DFT results

Formula  Symmetry  Theory  Calculated E<sub>g</sub>^SOC [eV]
Ba<sub>2</sub>Mg<sub>5</sub>Sn<sub>3</sub>  #72  DFT-HSE06  0.00